formula  space group  theory  E_form [eV atom⁻¹]
rubidium potassium copper telluride RbKCu2Te2  Cm, No. 8  r2SCAN  -0.69